Simulation summary

| Formula | Space group | Case | Method | Remark | Result |
|---|---|---|---|---|---|
| MoSi2-type Ti2Pd | I4/mmm | Ge substituting for Ti, 1 in 18 | DFT (r2SCAN) | - | substitution energy E_sub -0.27 eV |
| titanium manganese gallium carbide TiMnGaC | P6_3mc, #186 | - | DFT (PBEsol) | - | mean density of states in a window of roughly ±0.4 eV centred on EF 0.634 states/eV per atom; spin polarization ratio near the Fermi energy 6.74 % |
| ordered Sn0.5Si0.5O2 | Pc, #7 | - | DFT (r2SCAN) | doubtful | reciprocal of the direction-averaged inverse hole effective mass 2.725 m_0 |
| Ta3Fe | Pm-3n | - | hybrid DFT (HSE06) | - | calculated band gap Eg 0.00 eV |
| (11-20)-oriented Zr2TaC2N surface | P3m1, #156 | 6.5 Å thick film | hybrid DFT (HSE06) | - | workfunction 3.24 eV |
| Zr6NbC7 | R-3m | Hf substituting for Zr (site 1 of 3), 1 in 18 | DFT (PBEsol) | - | substitution energy E_sub -0.14 eV |
| IrNi | R-3m | Au substituting for Ni, 1 in 16 | mBEEF | - | mean density of states in a window of roughly ±0.4 eV centred on EF 1.198 states/eV per atom |
| titanium germanide Ti2Ge | I4/mcm, #140 | (101) surface plane, 3.9 Å thick film | DFT-LDA | - | mean density of states in a window of roughly ±0.2 eV centred on EF 1.518 states/eV per atom |
| Sc2Au4ZnGa | R-3m | - | PET-OMat-S (machine-learned potential) | - | Voigt–Reuss–Hill shear modulus 15.08 GPa; polycrystalline Young's modulus (Hill) 43.20 GPa; elastic stiffness coefficient c11 138.5 GPa; elastic stiffness coefficient c12 94.34 GPa; elastic stiffness coefficient c13 85.23 GPa; elastic stiffness coefficient c33 146.2 GPa |
| V10Mo intermetallic | C2/m, #12 | (100) surface plane, 10.6 Å thick film | DFT (r2SCAN) | - | mean density of states in a window of roughly ±0.2 eV centred on EF 1.292 states/eV per atom |
| Ta2Ti3NbW8Cr2 | Pm | - | HISS+SOC | - | calculated band gap Eg 0.00 eV |
| beryllium zinc telluride BeZn4Te5 | Cm, #8 | - | hybrid DFT (HSE06) | - | median optical transition energy E_med 5.460 eV |
| Rb2AgBr3Cl | Amm2 | neutral Ag vacancy, 28-atom cell, from the pure elements | r2SCAN+rVV10 | doubtful: it includes the strain energy of another functional's geometry | defect formation enthalpy ΔHf 2.01 eV |
| PdCuP2O7 | C2 | neutral O vacancy (site 1 of 4), 33-atom cell, from the pure elements | DFT (r2SCAN) | not the ground state; doubtful: it includes the strain energy of another functional's geometry | defect formation enthalpy ΔHf 3.99 eV |
| Fr5Br2I3 | C2/m | (110) surface, 10.1 Å film | hybrid DFT (HSE06) | - | calculated lowest direct bandgap 4.237 eV |
| titanium cobalt arsenide TiCoAs | Pnma, #62 | (010) surface plane, 5.5 Å thick film | r2SCAN+rVV10 | - | surface energy 2.55 J/m² |
| CaRhGe2 | C2/m | - | rev-vdW-DF2 | - | mean density of states in a window of roughly ±0.4 eV centred on EF 0.505 states/eV per atom |
| (001)-oriented A15 molybdenum surface | - | 3.1 Å thick film | MS0 | - | mean density of states in a window of roughly ±0.2 eV centred on EF 0.903 states/eV per atom |
| (010)-oriented Sr2Bi2O2S3 surface | C2/m, #12 | 7.9 Å thick film | DFT (PBEsol) | - | CBM depth below vacuum 2.77 eV |
| scandium gallium aluminum nitride Sc2GaAl5N8 | Cm, #8 | V_{Al}^× (site 2 of 4), 64-atom simulation cell | DD-r2SCANH | doubtful | calculated largest Eg near the Fermi energy 2.131 eV |
| Pb2SeTe | I41/amd | neutral Se-on-Pb antisite, 32-atom cell | DFT (PBEsol) | doubtful: the moment doesn't fit the electron count, so bands are partly filled on this k-mesh | M_tot per cell 0.936 μ_B; largest on-site spin moment 0.299 μ_B |
| TiAl3 | P63/mmc | - | hybrid DFT (HSE06) | - | mean density of states in a window of roughly ±0.4 eV centred on EF 0.378 states/eV per atom |
| ZrTi2Nb6 intermetallic | C2/m, #12 | - | DFT (r2SCAN) | - | mean density of states in a window of roughly ±0.2 eV centred on EF 1.556 states/eV per atom |
| KBiSTe | R3m, #160 | - | GW (G0W0@r2SCAN) | - | calculated lowest direct bandgap 2.207 eV |
| Cu5AgAl9 intermetallic | C2, #5 | - | PET-OMAD-S (machine-learned potential) | - | polycrystalline transverse sound velocity 2.732 km/s; elastic Debye temperature θD 376.3 K |
| Hf3MnN | Cmcm | neutral Hf vacancy (site 1 of 2), 30-atom cell, from the pure elements | MACE-MPA-0 (machine-learned potential) | - | defect formation enthalpy ΔHf 3.65 eV |
| RhPd12Ag3 intermetallic | P4/mmm, #123 | V_{Pd}^× (site 4 of 5), 32-atom simulation cell | DFT (PBEsol) | - | mean density of states in a window of roughly ±0.4 eV centred on EF 1.235 states/eV per atom; spin polarization ratio near the Fermi energy -4.24 %; M_tot per cell 3.205 μ_B; largest on-site spin moment 0.648 μ_B |
| (10-11)-oriented Sn3As2S6 surface | P-3, #147 | 8.8 Å thick film | DFT (r2SCAN) | - | CBM depth below vacuum 3.56 eV |
| TiTaNiAu | P4mm | (110) surface, 9.0 Å film | DFT (r2SCAN) | - | mean density of states in a window of roughly ±0.2 eV centred on EF 0.779 states/eV per atom |
| SrMg5 intermetallic | P4/mmm, #123 | V_{Sr}^×, magnesium-rich, 54 atoms/cell | MS-PBEl | - | defect formation enthalpy ΔHf 1.20 eV |
| TiSnPtS6 | R3 | sheet, 2 layers | r2SCAN+D3(BJ) | doubtful: the cells may differ in a second way, such as a distortion that only some of them made, so their differences needn't come from the stated change | ionization potential 6.82 eV |
| rubidium thallium gold iodide RbTlAu2I4 | I222, #23 | (010) surface plane, 8.5 Å thick film | r2SCAN+rVV10 | - | ionization potential 5.87 eV |